Calculated properties

r2SCAN with independent particles and r2SCAN's gap predicts that LiCaLuMg13Se15S (R3m, no. 160) (gap: own, wavelength: 850, thickness: 500) has an absorption coefficient at 850 nm of 0.52 per μm, a limiting solar efficiency of a film 500 nm thick of 0.0 % and an electronic permittivity by independent particles of 6.01.